Calculated properties

* NiRuWSi3(11-20) surface [R3m, #160], film thickness 3.9 Å: LDA work function φ 5.0 eV
* Al4CuPt(100) surface [C2/m, #12], film thickness 20.2 Å: r²SCAN+D3(BJ)-ATM work function φ 4.2 eV
* RuTa2(110) surface [P4/mmm, #123], film thickness 4.5 Å: BEEF-vdW work function φ 4.6 eV
* Ag5Au7(010) surface [C2/m, #12], film thickness 4.3 Å: r²SCAN work function φ 5.0 eV
* Rh(0001) surface [R-3m, #166], film thickness 6.5 Å: PBEsol work function φ 5.2 eV; vs experimental value: Rh (fcc, Fm-3m): work function = 4.98 eV (298 K)
* TaPd5Al4 [P4/mmm], (101) surface, 5.8 Å film: HSE06 (remark: doubtful: the k-mesh, or the interpolation on it, may be too coarse) work function φ 4.2 eV
* GaRhO4(110) surface [I41md, #109], film thickness 11.2 Å: PBEsol work function φ 7.2 eV
* Ni5GaSe2, neutral Se-on-Ga antisite in a sheet, 32-atom cell: r²SCAN+rVV10 work function φ 4.7 eV